DFT results

| Compound | Space group | Case | Theory | Remark | Result |
|---|---|---|---|---|---|
| additional Ar atom in a-Ti₃₇Al₂₇C₃₆ | - | mean over cells, most stable site half filled in equilibrium with ideal Ar gas | PBEsol on rescaled r2SCAN geometries | not checked against measurements; a site's energy may be too low, if the glass itself settled; a most stable site has a host atom moved to another place, and a lower one may have been missed; the glass itself settled at a site, which makes this unsure; a learned potential made the glass | decadic logarithm of the 25 °C gas pressure in bars 65.8; decadic logarithm of the 100 °C gas pressure in bars 53.9; decadic logarithm of the 400 °C gas pressure in bars 32.8 |
| reaction Al(CH₃)₃* + ZrI₄* → Al(CH₃)₃I* + ZrI₃* on Al-terminated D023-ZrAl₃(110) | - | - | r2SCAN+rVV10//rev-vdW-DF2 | this method puts whole depositions too far uphill; an adsorbate has partly split | energy change of the surface reaction, each species adsorbed on its own 0.97 eV |
| hydroxylated In₂O₃ (bixbyite) (111), 3.4 bridging OH/nm^2 | - | reaction O-ZnCl* + H2O → O-Zn(OH)* + HCl (co-reactant's ligand exchange; following O-H* + ZnCl2 → O-ZnCl* + HCl; the grafted Zn is bonded to one O and one OH of the surface), periodic surface cell, 1.78 nm² | HSE06-D3(BJ)//r2SCAN+rVV10 | not checked against measurements | adsorption energy before reaction (negative if bound) -1.25 eV; overall reaction energy, from separated reactants to separated products 1.30 eV; reaction energy from separated reactants to separated products, best site found 1.17 eV |
| interstitial H near the interface of HfO2/SiO2 on Si(001) | - | 2.8 Å into the amorphous SiO2 from interface 3, the second interface of SiO2 with HfO2, bonded to 1 O at charge +1, bonded to 1 Si at charge -1 | HISS | one site in one model; its depth differs with its charge; the same calculation in HSE06 missed its lab check | Et − Ev (+1/-1), Si 1.05 eV |
| Al7BN8 | Cm | As on N's site, an ordered alloy, on the 2a site with 1 B + 3 Al neighbours at a mean 1.83 Å | DD-RSH-CAM | - | (2+/0) charge transition level above the VBM 2.03 eV; (2+/0) charge transition level below the CBM 3.87 eV |
| H₂O₂-mediated In–O bond scission in the In₂O₃ model cluster InF₂(H₂O)-OIn(OH)₂(H₂O) in water without cleavage of the etchant's O–O bond | - | extra explicit waters: 3, etchant: 1 M, path: new group binds to the metal first | ωB97M-V/C-PCM//B3LYP-D4 | this method missed its lab check; a structure keeps a stray imaginary mode; the metal has fewer neighbors than in many solids, so may react far more easily than its film; the metal may hold too few waters; ωB97M-V's barriers on metals are below measured ones; forms with a further bridge, which can be much lower, were left out | ΔG‡(25 °C, largest rise from reactants or any earlier minimum) 38.5 kJ mol⁻¹; log10 of the Eyring rate constant per bond (s⁻¹) at 25 °C and 1 M etchant 6.1 |
| 2×2-reconstructed GaN(0001) surface with N adatoms and H coverage | - | reaction Zn(C2H5)2(g) + H* → ZnC2H5* + C2H6(g) (exchange with a surface group; the molecule's C atom bonds to the surface group's H atom, and the rest of the molecule stays on the surface) at a surface N adatom, periodic surface cell, 1.05 nm² | HSE06-D3(BJ)//r2SCAN+rVV10 | not checked against measurements; a lower path may exist | activation barrier from the adsorbed state 1.50 eV; apparent barrier referenced to separated reactants 0.68 eV; Ea,rev (from adsorbed products) 2.01 eV; energetic span δE, max(Ej − Ei) with state j after state i, desorption included 1.50 eV |
| adsorbate-free (111) surface of CoSi₂ with Si/Co/Si as its top three atomic layers | - | C atom (bonded to 3 H and C; one of 3 alike) of intact adsorbed tBuOH, at a coverage of 0.91/nm² | r2SCAN on r2SCAN+rVV10 geometries | - | Bader charge on C in the ground state 0.01 e; initial-state C 1s CLS range over like atoms (max − min) 0.30 eV |
| aluminum nitride | - | defect pair of a Ti-on-Al substitution and a Si-on-Al substitution (Ti_Al–Si_Al), charge +1, spin 1/2, about C1 symmetry, nucleus: Al with 4 N at 1.88 to 1.89 Å, 3.14 Å from the atom with the most spin | PBEsol on HSE06 geometries | - | ²⁷Al nuclear quadrupole coupling constant (NQCC) -1.83 MHz; ∫(ρ↑ − ρ↓) dV over the atom's Voronoi cell 0.003 electrons |
| amorphous Al₂O₃ on an amorphous InGaZn₄O₇ substrate | - | Zn on Al's site (charge -1; 5.2 Å into the amorphous Al2O3 from the interface; nearest its centre are Zn at 0.0 Å, O at 1.9 Å and O at 1.9 Å) in a stack | PBEsol on HSE06 geometries | atoms' shifts narrowly missed their lab check; one small model of the interface | defect-induced O 1s core-level binding energy shift (initial-state approximation, single atom at 3.5 Å from the defect centre, lower-valued of 2 groups there) -0.38 eV; initial-state O 1s BE shift due to the defect for the atom with the higher of 2 distinct values 3.5 Å from its center -0.26 eV |
| amorphous In-Ga oxide (In:Ga = 1:1) | - | O atom (bonded to 2 In and 2 Ga; to 1 In and 2 Ga without the defect; 3.36 Å from the defect) at interstitial H (charge -1; as H on metal; nearest metals Ga at 1.6 Å, In at 2.0 Å, Ga at 2.7 Å, In at 2.7 Å and Ga at 3.3 Å) | r2SCAN | such values missed their lab check; a learned potential made the glass; usually not the lowest form at this charge | ¹⁷O quadrupolar coupling constant C_Q 4.48 MHz; η (EFG) 0.52 |
| the reactant complex of the gas-phase oxidative addition W(CO)5 + H2S → WH(SH)(CO)5 | - | singlet | ωB97X-D3(BJ) | - | sulfur–hydrogen distance for the bond that the reaction cleaves 1.34 angstrom; Mayer bond order of the reaction's scissile S–H bond 0.95; r_W–S (bond formed during the reaction) 2.55 angstrom; Mayer bond order of the W–S bond formed in the reaction 0.56; r_W–H (bond formed during the reaction) 3.21 angstrom; Mayer bond order of the W–H bond formed in the reaction 0.00 |